DFT results

| crystal | space group | system | theory | remark | result | measured |
|---|---|---|---|---|---|---|
| V5MoMn4(101) surface | P4/mmm, tetragonal | 11.3 Å film | DFT-PBEsol | - | calculated electronic band gap 0.00 eV | - |
| neptunium monoselenide(110) surface | Fm-3m, cubic | 6.0 Å film | DFT (r2SCAN) | - | WF 2.89 eV | - |
| YRuZn2 | I4/mmm | neutral Y-on-Zn antisite, 32-atom cell, from the pure elements | WC | doubtful: it includes the strain energy of another functional's geometry | defect formation energy 1.04 eV | - |
| Ag3PTe2S2 | Pc, monoclinic | - | M06-SX | - | calculated electronic band gap 1.78 eV | - |
| ZrRhCuSi2 | I-4m2 | Zn substituting for Cu, 1 in 5 | DFT (r2SCAN) | - | density of states N(E) averaged over approximately EF ± 0.4 eV 0.394 states/eV per atom | - |
| Ta3Mo(100) surface | Pmma, orthorhombic | 9.2 Å film | hybrid DFT (HSE06) | - | density of states N(E) averaged over approximately EF ± 0.2 eV 0.803 states/eV per atom | - |
| AgNbSe3(100) surface | Cmcm, orthorhombic | 3.5 Å film | hybrid DFT (HSE06) | - | E_vac − E_VBM 6.33 eV | - |
| In4GaAs2Sb3(010) surface | Imm2, orthorhombic | 8.9 Å film | hybrid DFT (HSE06) | - | calculated electronic band gap 0.88 eV | - |
| In2GaAlAs4 | P-4m2 | neutral Ga vacancy, 32-atom cell, from the pure elements | DFT (LDA) | doubtful: it includes the strain energy of another functional's geometry | defect formation energy 3.31 eV | - |
| Hg2ZnTe3 | P3m1, trigonal | point defect In_Hg (site 1 of 2), 1 in 8 | OFR2 | doubtful: it includes the strain energy of another functional's geometry | substitution energy E_sub 0.06 eV | - |
| HfZr2Co | Cmc21 | - | DFT (r2SCAN) | - | ρ_calc 8.902 g cm⁻³; average nearest-neighbor distance 2.569 Å; cell length a 3.253 Å; cell length b 10.86 Å; unit cell dimension c 8.872 Å; average bond length from Zr to its 2 closest atoms 2.601 Å | - |
| ScAg8 | I4/mmm, tetragonal | - | r2SCAN-L | doubtful: it includes the strain energy of another functional's geometry | formation energy from the elements -0.03 eV/atom | - |
| SrMg2Pd | Cmcm, orthorhombic | point defect H_i^×, 32-atom cell, from the pure elements | PET-OMat-S (machine-learned potential) | - | defect formation energy -0.30 eV | - |
| Y2AuAg3 | P4mm, tetragonal | - | DFT (r2SCAN) | - | cell length a 3.730 Å; unit cell dimension c 9.116 Å; ρ_calc 9.143 g cm⁻³; average nearest-neighbor distance 2.990 Å; shortest interatomic distance 2.978 Å | - |
| MnCu3Al6(11-20) surface | P3m1, trigonal | 4.1 Å film | DFT-PBEsol | - | WF 4.50 eV | - |
| In18Ga6SbSe23 | P31m, trigonal | - | vdW-DF2 | doubtful | maximum atom-resolved spin moment 0.018 μB | - |
| TaNb6Ru7(100) surface | C2/m, monoclinic | 9.2 Å film | BEEF-vdW | - | calculated electronic band gap 0.00 eV | - |
| SrRh2SiGe | Cmme, orthorhombic | point defect Sb_Si, 1 in 6 | DFT (r2SCAN) | - | substitution energy E_sub 0.60 eV | - |
| GaAl3P3As | Pm, monoclinic | point defect V_As^×, 32-atom cell | AK13 | - | maximum atom-resolved spin moment 0.221 μB | - |
| TiMn2Sb | Fm-3m, cubic | point defect V_Sb^×, 32-atom cell | DFT (r2SCAN) | doubtful | mean outward relaxation of the nearest neighbours around the defect -0.284 Å; maximum host-atom displacement Δr_max 0.284 Å | - |
| InGeTe3 | P-31m | - | rVV10 | - | mean atomic volume 33.0 Å^3/atom | - |
| ScTi2Al4 | I4/mmm, tetragonal | point defect Al_Ti^×, 28-atom cell | DFT-PBEsol | - | density of states N(E) averaged over approximately EF ± 0.4 eV 0.817 states/eV per atom | - |
| BaMn2C2 | I4/mmm | (100) surface, 8.9 Å film | DFT (r2SCAN) | doubtful | WF 3.24 eV | - |
| TaWS2Se2 | R3m, rhombohedral | - | r2SCAN+rVV10 | - | cell length a 3.314 Å; unit cell dimension c 37.89 Å | - |
| YAsS | Pnma, orthorhombic | - | SCAN+rVV10 | doubtful: it includes the strain energy of another functional's geometry | formation energy from the elements -1.86 eV/atom | - |
| Rb2ReI6(111) surface | Fm-3m, cubic | 6.5 Å film | HSE12 | not the ground state | electron affinity (EA) 3.69 eV | - |
| GeSe2 | I-42d | I substituting for Se, 1 in 32 | hybrid DFT (HSE06) | - | calculated widest gap in the density of states around EF 1.417 eV; calculated energy gap between occupied and unoccupied states 0.707 eV; total spin magnetic moment of the cell 1 μB; maximum atom-resolved spin moment 0.116 μB | undoped GeSe2 (amorphous): optical gap 2.24 eV (298 K, approximate) |
| HfTi2O | - | (100) film, about 9 Å thick (on the ordered crystal's own axes), with Ge for the outermost Ti | DFT-PBEsol | - | WF 4.40 eV | - |
| In2AlAs2Sb | C2/m, monoclinic | - | DFT-PBEsol | - | density of states N(E) averaged over approximately EF ± 0.4 eV 0.440 states/eV per atom | - |
| half-Heusler YbPtSb | - | point defect Sb_Pt^×, 24-atom cell, from the pure elements | DFT (r2SCAN) | doubtful | defect formation energy 2.23 eV | - |
| InNiF6 | R-3 | - | DFT (r2SCAN) | - | maximum atom-resolved spin moment 2.248 μB | - |
| NaBiHf2O6 | C2/m, monoclinic | point defect V_O^× (3-fold site), 30-atom cell, from the pure elements | optPBE-vdW | doubtful: it includes the strain energy of another functional's geometry | defect formation energy 4.56 eV | - |